Simulation summary

WC gives Ca5Au4Pb in P4/mmm (remark: doubtful: it includes the strain energy of another functional's geometry) an enthalpy of formation of -0.71 eV atom⁻¹.
PBEsol gives Ni2GeO4 in Fd-3m (under 2.5 GPa) an average volume per atom of 9.7 Å³ per atom.
PET-OMat-S (machine-learned potential) gives ScBN2 in C2/m (-1% uniaxial deformation along [100]) an average volume per atom of 9.3 Å³ per atom.
DSH gives ordered Ba0.5Sr0.5Nb2O6 in P2/m (biaxial ε_∥ = -2.4%, (100) plane) a calculated direct band gap of 5.735 eV. Experiment gives unstrained Ba0.5Sr0.5Nb2O6 (alloy, P4bm) a smallest direct gap of 4.4 eV (photoelectrolysis quantum efficiency).
PBEsol predicts that SrZnSi in P-6m2 (lattice fixed to that of LaZnSi) has a D(E) averaged from about 0.2 eV below to about 0.2 eV above E_F of 0.410 states/eV per atom, a ⟨v_F⟩ of 3.718 10⁵ m/s, a Hill shear modulus of 44.88 GPa, a Young's modulus E in the Hill approximation of 110.9 GPa, an elastic constant C11 of 153.1 GPa and an elastic constant C12 of 37.24 GPa.
PBEsol+SOC gives Fe3N2 in I4/mmm (ferromagnetic order) a calculated band-gap energy of 0.00 eV.
PBEsol predicts that LaIrGe2 in Cmcm has a bulk modulus B_0 of 117 GPa.
PBEsol+D3(BJ)-ATM gives UPd2Al3 in P6/mmm (remark: not the ground state) an average volume per atom of 16.6 Å³ per atom.
WC predicts that HgSnZnSe3 in P3m1 (remark: doubtful: it includes the strain energy of another functional's geometry) has an enthalpy of formation of -0.34 eV atom⁻¹.
WC+SOC predicts that Zr3Pd2NiAl3 in P-62m has a D(E) averaged from about 0.2 eV below to about 0.2 eV above E_F of 0.478 states/eV per atom.
r2SCAN predicts that Ba2HfSe4 in P2_1/m (strained +1.12% in shear between [100] and [010]) has a strain energy of 0.036 meV per atom and a shear stress of 0.030 GPa.
HSE12 gives C6H4S4 in P-1 (at 1 GPa) (remark: doubtful) an average electron effective mass of 2.12 m0.